Computed values

We ran r²SCAN+rVV10 on a 5-atom Ni cluster on monolayer WSe2 (lowest flat-lying form) (remark: the flat form isn't level) and found that its minimum intra-cluster Ni-Ni bond length is 2.28 Å, its shortest adsorbate–Se(surface) distance is 2.18 Å, its net Bader charge of the cluster is 0.61 e, its sum of the Hirshfeld spin moments of the cluster atoms is 2.1 Bohr magnetons and its binding energy of the cluster to the surface, relative to the free cluster in the same frozen geometry (positive if bound) is 4.52 eV.